First-principles data

Formula; Symmetry; Case; Theory; Result
SnC2N2S2; P-1; Cl substituting for S (site 1 of 2), 1 in 8; r2SCAN+rVV10; "lattice parameter along the a axis 4.843 Å; unit-cell parameter b 5.711 Å; c 10.23 Å; average distance from the dopant site to its nearest neighbor 2.066 Å; per-atom volume change ΔV/V0 0.819 %"
BiKNaSbZn2; Cm, no. 8; -; DFT-r2SCAN; "lattice parameter along the a axis 7.903 Å; unit-cell parameter b 4.566 Å; c 9.711 Å; mass per unit volume 4.963 g cm⁻³; mean nearest-neighbour (NN) spacing 2.926 Å; mean bond length at the Zn site for 7-fold coordination 3.108 Å"
D022 vanadium trialuminide; -; Mn substituting for Al (site 1 of 2), dopant: Mn, 16.7%; DFT-r2SCAN; "lattice parameter along the a axis 3.817 Å; c 8.060 Å; ⟨dNN⟩ (dopant site, 12-fold coordination) 2.744 Å; per-atom volume change ΔV/V0 1.646 %"
MgGeAs2; I-42d; Ru substituting for Mg, 1 in 10; DFT-r2SCAN; "lattice parameter along the a axis 5.926 Å; c 11.15 Å; ⟨dNN⟩ (dopant site, 4-fold coordination) 2.376 Å; per-atom volume change ΔV/V0 -0.725 %"